DFT results

Mg6RhIr2 (P-3m1) by DFT (r2SCAN) → field gradient Vzz (Rh) 0.34 ×10²¹ V/m², field gradient Vzz (Ir) -6.45 ×10²¹ V/m², field gradient's asymmetry (Ir) 0.00, quadrupole coupling size (Ir) 127 MHz, highest NQR line (Ir) 63.6 MHz
Ba₄AgP (P4/mmm) by DFT (r2SCAN) → spin polarisation at Fermi level -45 %
LaY2Sb2 (P4/mbm) by r2SCAN+rVV10 → electrons per atom (filled shells, Sb 5s) 1.5, band centre from the Fermi level (filled shells, Sb 5s) -9.65 eV, electrons per atom (filled shells, Sb 5p) 3.7, band centre from the Fermi level (filled shells, Sb 5p) -2.90 eV
MnFe₂Al₃ (Pmmm) by DFT (r2SCAN) → states at the Fermi level 0.39 per eV per atom
Ba₃In₂OsO₉ (Immm), recoil-free γ-ray resonance absorption by osmium-189 by DFT (r2SCAN) → quadrupole coupling (Os) -8.98 mm/s, field gradient Vzz (Os) -12.6 ×10²¹ V/m², field gradient's asymmetry (Os) 0.38
Sr₄ZnIn (P4/mmm) by DFT (r2SCAN) → states at Fermi level 0.54 per eV per atom, unenhanced Sommerfeld coefficient 7.62 mJ/(mol K²)
AgAu₃ (P6₃/mmc) by DFT (r2SCAN) → field gradient Vzz (Au) -3.96 ×10²¹ V/m², field gradient's asymmetry (Au) 0.29, quadrupole coupling size (Au) 52.4 MHz, highest NQR line (Au) 26.6 MHz
Zr4Co3Rh (R-3m) by r2SCAN + spin-orbit coupling → orbital moments (spins along c, Rh) 0.021 μB, orbital moments (spins along a, Rh) 0.020 μB
Hf₂TiFe₃ (P4/mmm) by r2SCAN + spin-orbit coupling → magnetic anisotropy constant 0.59 MJ/m³, magnetic anisotropy energy 0.11 meV per magnetic atom
Sr₃GaSb (C2/m) by r2SCAN+rVV10 → magnetic moment 0.00 μB per atom
Zr2I3Cl3 (Amm2) by r2SCAN+rVV10 shifted to the HSE06 gap → refractive index at 589 nm 1.66
Y3Au3Sb4 (I-43d), Y on Au's site by hybrid DFT (HSE06) → transition level above valence band (+2/+1) 0.46 eV, transition level below conduction band (+2/+1) 0.51 eV, transition level above valence band (+1/0) 0.90 eV, transition level below conduction band (+1/0) 0.07 eV